Compound  Space group  System  Theory  Remark  Density of states within about 0.4 eV of the Fermi level [states/eV per atom]
WZr2Hf2C5  R3m  Ti_Hf (site 2 of 2), 16.7% Ti  r²SCAN-L  doubtful: the cells may differ in a second way, such as a distortion that only some of them made, so their differences needn't come from the stated change  0.207